{"formula": "wurtzite GaN", "case": "calcium atom occupying a gallium lattice site next to a gallium vacancy, net spin 0 μB at charge 0 and 1 μB at charge -1", "xc": "HSE06 hybrid DFT", "remark": "such barriers missed their lab check, and real ones can be far lower", "classical capture barrier from the configuration-coordinate curves (electron capture at charge 0) [eV]": 0.07, "Marcus capture barrier (electron capture at charge 0) [eV]": 0.06, "Marcus capture barrier (hole capture at charge -1) [eV]": 0.14}
{"formula": "θ-Al2O3", "sg": "C2/m", "case": "F on O's site next to a vacancy of O, charge 0, spin 1/2, on the O site with 3 Al at a mean 1.83 Å and the O site with 3 Al at a mean 1.79 Å, about C1 symmetry, nucleus: O with 3 Al at 1.75 to 1.89 Å, 3.09 Å from the atom with the most spin", "xc": "r2SCAN on HSE06 geometries", "remark": "in a test radical the isotropic part was over 25% off the all-electron value", "isotropic ¹⁷O hyperfine coupling a [MHz]": -39.4, "axial ¹⁷O hyperfine coupling b (A∥ = a + 2b) [MHz]": -4.80}
{"formula": "wurtzite AlN", "sg": "P63mc", "case": "O on N's site next to Zr on Al's site, charge +1, spin 1/2, about Cs symmetry", "xc": "PBEsol on HSE06 geometries", "net spin on all the Al atoms [electrons]": 0.18, "net spin on all the N atoms [electrons]": 0.18, "net spin on all the O atoms [electrons]": 0.07, "net spin on all the Zr atoms [electrons]": 0.58}
{"formula": "near-interfacial In DB backed by one O and two As in the Al₂O₃/InAs(001) heterostructure (In-terminated substrate)", "case": "0.7 Å into the InAs from interface 2, the lower cation-terminated (001) face of InAs against Al2O3, total charge +1, reaction: In-H + H on an anion → bare In + H2", "xc": "HSE06 + transition-state theory with a kT/h prefactor", "remark": "one path at one site in one model; not checked against measurements", "log10 of the zero-point-corrected forward rate per second (at 125 °C)": 4.4, "log10 of the zero-point-corrected forward rate per second (at 400 °C)": 8.1}
{"formula": "O₂_ads → 2 O_ads on Ir(111) (preadsorbed Cp, 1.2 nm⁻²)", "case": "1.61 nm² cell", "xc": "rev-vdW-DF2", "remark": "this method missed its lab check on clean surfaces' barriers; the clean surface's cell may differ in width", "energy of the transition state less that on the clean surface, both relative to the gas [eV]": -0.05}
{"formula": "gallium zinc oxide (amorphous, 2 Ga per 1 Zn)", "case": "O atom (bonded to 3 Ga; 3.69 Å from the defect) at interstitial H (charge +1; as a hydroxyl; nearest metals Zn at 2.3 Å, Ga at 2.4 Å, Zn at 2.8 Å, Ga at 3.0 Å and Ga at 3.1 Å)", "xc": "LAK on r2SCAN geometries", "remark": "such values missed their lab check; a learned potential made the glass", "quadrupole coupling C_Q of ¹⁷O [MHz]": 5.45}
{"formula": "pristine MgO (100) facet", "case": "Si atom (in Cl3Si; bonded to 3 Cl, and to Mg of the surface) of the adsorbed product of the step Si2Cl6 → SiCl3* + SiCl3* (SiCl3 = trichlorosilyl), coverage 0.71 per nm²", "xc": "HSE06 ΔSCF on r2SCAN+rVV10 geometries", "remark": "its lab check passed, but had no case like this; the product may have lower forms", "core-level Si 2p3/2 binding energy (from the vacuum level of the adsorbate-free surface, calibrated to one measured line) [eV]": 105.82}
{"formula": "intermediate for aqueous cleavage of the Al-N bond in the Al(OH)F(H₂O)-NHAl(OH)₂(H₂O) cluster model of AlN by HF in the presence of H₃O⁺", "case": "3 further explicit waters, etchant at 1 mol/L, its parts already together, a path on which the metal first binds the new group; at this point: with the bond whole and a new group other than water on the metal", "xc": "B3LYP-D4/C-PCM", "Al-N distance (bond to the leaving group) [Å]": 2.000}